Calculated properties

SevenNet-0 (machine-learned potential) run on Ga2PAs (space group Ima2) finished: configurational energy (P-4m2 ordering taken as zero) = 2.086 meV atom⁻¹
Stillinger-Weber (force field) run on CdZnS2 (cadmium zinc sulfide) (space group P-4m2), P222 site ordering finished: configurational energy (P-4m2 ordering taken as zero) = 0.000 meV atom⁻¹
LDA run on AlGaAs2 (aluminum gallium arsenide) (space group Ima2) (remark: doubtful: it includes the strain energy of another functional's geometry) finished: configurational energy (P-4m2 ordering taken as zero) = -0.603 meV atom⁻¹
HSE06 run on Mg2SSe (space group F-43m) (remark: doubtful: it includes the strain energy of another functional's geometry) finished: configurational energy (P-4m2 ordering taken as zero) = 2.382 meV atom⁻¹
revPBE run on Cd2SeS (space group Ima2) (remark: doubtful: it includes the strain energy of another functional's geometry) finished: configurational energy (P-4m2 ordering taken as zero) = 0.837 meV atom⁻¹
r2SCAN+rVV10+SOC run on Cs2Pb2Cl3Br3 (space group P4mm) (remark: doubtful: it includes the strain energy of another functional's geometry) finished: configurational energy (P-4m2 ordering taken as zero) = -0.583 meV atom⁻¹
HSE06 run on TiSi3O8 (space group I-42d), I-4 site ordering (remark: doubtful: it includes the strain energy of another functional's geometry) finished: configurational energy (P-4m2 ordering taken as zero) = -13.58 meV atom⁻¹
r2SCAN run on PbSiGe2 (space group R3m) (remark: doubtful: it includes the strain energy of another functional's geometry) finished: configurational energy (P-4m2 ordering taken as zero) = 20.28 meV atom⁻¹
LAK run on In3AlP4 (indium aluminum phosphide) (space group I-42m) (remark: doubtful: it includes the strain energy of another functional's geometry) finished: configurational energy (P-4m2 ordering taken as zero) = -9.404 meV atom⁻¹
LAK run on Zr3Ti3In2C2 (zirconium titanium indium carbide) (space group P4mm) (remark: doubtful: it includes the strain energy of another functional's geometry) finished: configurational energy (P-4m2 ordering taken as zero) = 5.504 meV atom⁻¹
MS2 run on ZrHf3O8 (zirconium hafnium oxide) (space group I-42d) (remark: doubtful: it includes the strain energy of another functional's geometry) finished: configurational energy (P-4m2 ordering taken as zero) = 0.370 meV atom⁻¹
PBEsol run on AlGaPAs (space group C2) finished: configurational energy (P-4m2 ordering taken as zero) = 1.017 meV atom⁻¹
LDA run on Al2SbAs (space group Ima2) (remark: doubtful: it includes the strain energy of another functional's geometry) finished: configurational energy (P-4m2 ordering taken as zero) = 3.263 meV atom⁻¹
r2SCAN run on GaInSb2 (space group F-43m) (remark: doubtful: it includes the strain energy of another functional's geometry) finished: configurational energy (P-4m2 ordering taken as zero) = 6.658 meV atom⁻¹
MACE-MPA-0 (machine-learned potential) run on Ga2PN (space group Ima2), Ima2 order finished: configurational energy (P-4m2 ordering taken as zero) = 8.889 meV atom⁻¹
PBEsol run on HfZr3O8 (space group I-42m) finished: configurational energy (P-4m2 ordering taken as zero) = -0.145 meV atom⁻¹
LDA run on RbYCdN2 (rubidium yttrium cadmium nitride) (space group Ima2) (remark: doubtful: it includes the strain energy of another functional's geometry) finished: configurational energy (P-4m2 ordering taken as zero) = 115.4 meV atom⁻¹
Stillinger-Weber (force field) run on Zn2SSe (space group F-43m) finished: configurational energy (P-4m2 ordering taken as zero) = 2.110 meV atom⁻¹
PBE run on GaAlSb2 (gallium aluminum antimonide) (space group R3m) finished: configurational energy (P-4m2 ordering taken as zero) = -0.614 meV atom⁻¹